First-principles data

DFT (PBE) predicts that Mg2PdO4 [Imma] has a density ρ of 4.61 g/cm³, a decomposition energy (negative if stable) of -20 meV per atom and an E$_{coh}$ of 4.48 eV atom⁻¹.

r2SCAN meta-GGA predicts that CuMnInTe3 [Cc] has a density ρ of 5.55 g/cm³, a decomposition energy (negative if stable) of 21 meV per atom and an E$_{coh}$ of 3.14 eV atom⁻¹.

r2SCAN meta-GGA predicts that NaBeSb (sodium beryllium antimonide) [P6$_{3}$/mmc, no. 194] has a density ρ of 3.68 g/cm³. In experiments on it, the density is 3.71 g/cm³ (Ni2In type, directly measured density).

r2SCAN meta-GGA predicts that BaO$_{6}$ [C2/c, no. 15] has a density ρ of 3.40 g/cm³, a decomposition energy (negative if stable) of 76 meV per atom and an E$_{coh}$ of 3.56 eV atom⁻¹.

r2SCAN meta-GGA gives Fe$_{3}$N$_{2}$ (iron nitride) [Pnma, no. 62] a density ρ of 7.21 g/cm³, a decomposition energy (negative if stable) of 239 meV per atom, an E$_{coh}$ of 4.59 eV atom⁻¹ and a D(E$_{F}$) of 0.55 per eV per atom.

r2SCAN+rVV10 predicts that samarium disulfide [P2$_{1}$/c, no. 14] has a density ρ of 5.65 g/cm³ and a decomposition energy (negative if stable) of -1 meV per atom. As measured, SmS2 (cubic) has a density of 5.66 g/cm³.

r2SCAN meta-GGA gives Mn6FeCo3 [P4/nmm] a density ρ of 7.39 g/cm³, an E$_{coh}$ of 3.98 eV atom⁻¹ and a D(E$_{F}$) of 0.21 per eV per atom.

r2SCAN+U predicts that Mg$_{2}$CrP$_{2}$O$_{8}$ [P2$_{1}$/c, no. 14] has a density ρ of 3.29 g/cm³ and a decomposition energy (negative if stable) of 29 meV per atom.

DFT (PBEsol) gives SrFe$_{2}$Si$_{2}$ (strontium iron silicide) [I4/mmm, no. 139] a density ρ of 5.21 g/cm³ and a D(E$_{F}$) of 0.70 per eV per atom.

r2SCAN meta-GGA predicts that NaReN$_{2}$ (sodium rhenium nitride) [P6$_{3}$/mmc, no. 194] has a density ρ of 9.44 g/cm³ and an E$_{coh}$ of 5.04 eV atom⁻¹.

r2SCAN meta-GGA predicts that MnFe$_{2}$S$_{4}$ (manganese iron sulfide) [Fd$\bar{3}$m, no. 227] has a density ρ of 3.82 g/cm³, an E$_{coh}$ of 4.14 eV atom⁻¹ and a D(E$_{F}$) of 0.10 per eV per atom.

r2SCAN meta-GGA gives Cs2Mg4Cd13 [R3m] a density ρ of 6.22 g/cm³, a decomposition energy (negative if stable) of 44 meV per atom, an E$_{coh}$ of 1.22 eV atom⁻¹ and a D(E$_{F}$) of 0.39 per eV per atom.

DFT (PBE) predicts that SmCuS$_{2}$ (samarium copper sulfide) [P2$_{1}$/c, no. 14] has a density ρ of 5.90 g/cm³ and a decomposition energy (negative if stable) of -26 meV per atom.

r2SCAN+U gives MgFeMo$_{2}$O$_{8}$ (magnesium iron molybdenum oxide) [P2, no. 3] a density ρ of 5.02 g/cm³.

r2SCAN meta-GGA gives Ag$_{3}$Fe$_{5}$O$_{9}$ (silver iron oxide) [Cm, no. 8] a density ρ of 6.00 g/cm³, a decomposition energy (negative if stable) of 84 meV per atom and an E$_{coh}$ of 4.58 eV atom⁻¹.

r2SCAN meta-GGA predicts that CsCuBr$_{2}$ (cesium copper bromide) [I$\bar{4}$2d, no. 122] has a density ρ of 4.58 g/cm³, a decomposition energy (negative if stable) of 47 meV per atom and an E$_{coh}$ of 2.99 eV atom⁻¹.

r2SCAN+rVV10 predicts that β-gallium(III) selenide [Cc, no. 9] has a density ρ of 5.08 g/cm³, a decomposition energy (negative if stable) of -25 meV per atom and an E$_{coh}$ of 3.53 eV atom⁻¹. When Ga2Se3 (phase not stated) is measured, the cohesive energy is 3.37 eV per atom (heats of formation).

r2SCAN+rVV10 predicts that KC$_{3}$F [P$\bar{3}$m1, no. 164] has a density ρ of 2.25 g/cm³, a decomposition energy (negative if stable) of 77 meV per atom, an E$_{coh}$ of 6.10 eV atom⁻¹ and a D(E$_{F}$) of 0.00 per eV per atom.

r2SCAN meta-GGA gives yttrium fluoride [Cmcm, no. 63] a density ρ of 5.07 g/cm³. When YF3 (orthorhombic, Pnma) is measured, the density is 5 g/cm³.

r2SCAN meta-GGA gives Si$_{2}$O$_{13}$S$_{3}$ [R$\bar{3}$c, no. 167] a density ρ of 2.05 g/cm³ and an E$_{coh}$ of 4.82 eV atom⁻¹.

r2SCAN+rVV10 predicts that Cs$_{2}$Cu$_{2}$TiSe$_{4}$ (cesium copper titanium selenide) [P4$_{2}$/mcm, no. 132] has a density ρ of 5.20 g/cm³, a decomposition energy (negative if stable) of -61 meV per atom and an E$_{coh}$ of 3.99 eV atom⁻¹.

r2SCAN meta-GGA predicts that Ca$_{5}$Pt$_{9}$Si$_{4}$ (calcium platinum silicide) [R$\bar{3}$m, no. 166] has a density ρ of 10.84 g/cm³, an E$_{coh}$ of 5.50 eV atom⁻¹ and a D(E$_{F}$) of 0.35 per eV per atom.

r2SCAN+D4 gives Pa$_{2}$Mo$_{2}$O$_{11}$ (protactinium molybdenum oxide) [R$\bar{3}$m, no. 166] a density ρ of 5.10 g/cm³ and a decomposition energy (negative if stable) of 37 meV per atom.

DFT (PBE) predicts that Ta$_{7}$Ge (tantalum germanide) [Im$\bar{3}$m, no. 229] has a density ρ of 15.63 g/cm³, an E$_{coh}$ of 7.64 eV atom⁻¹ and a D(E$_{F}$) of 0.72 per eV per atom.